Mg2CdZnTe4 in P-4m2 (+3% biaxial strain in the (110) plane, other dimensions held) was studied in DFT-r2SCAN, where its mean nearest-neighbor separation equals 2.810 Å, its shortest Mg nearest-neighbour distance equals 2.844 Å and its maximum first-shell bond length around magnesium equals 2.851 Å.

Within DFT-r2SCAN, CaTiO3 in R-3 (at the lattice parameters of CaZrO3) is found to have a mean nearest-neighbor separation of 1.992 Å and a ⟨d⟩ from the Ti site to its 6 NNs of 2.077 Å.